Formula; Symmetry; System; Functional; Result
PtIn2; Fm-3m; Ta substituting for Pt, 1 in 8; DFT-LDA; electronic density of states near the Fermi level (within about 0.4 eV) 0.472 states/eV per atom
RuZrHfSi₂; C2/m, #12; -; DFT-LDA; electronic density of states near the Fermi level (within about 0.4 eV) 0.513 states/eV per atom
Ni₂Pt₃CoSi₆; P4mm, #99; Fe substituting for Ni (site 1 of 2), 1 in 8; AM05; electronic density of states near the Fermi level (within about 0.4 eV) 0.309 states/eV per atom
iron(II) molybdate; F4̄3m, #216; S substituting for O, 1 in 16; r²SCAN; "electronic density of states near the Fermi level (within about 0.4 eV) 0.284 states/eV per atom; electron spin polarization in an energy window around E_F -99.97 %; net μ_spin per cell 16 μ_B; highest spin moment of any atom 3.482 μ_B"
NiIrGe₂Si₂; R3̄m, #166; -; r2SCAN+rVV10; electronic density of states near the Fermi level (within about 0.4 eV) 0.278 states/eV per atom
Ga₂Zn₃Ge₃N₈; Cmm2, #35; Pb substituting for Ga (site 1 of 2), 1 in 4; r²SCAN; electronic density of states near the Fermi level (within about 0.4 eV) 0.081 states/eV per atom
CaNi4Sn2; I4/mcm; -; r2SCAN-L; electronic density of states near the Fermi level (within about 0.4 eV) 0.685 states/eV per atom
Cu₄Au₄Ge; I4/mmm, #139; Ga substituting for Au, 1 in 12; HSE; electronic density of states near the Fermi level (within about 0.4 eV) 0.253 states/eV per atom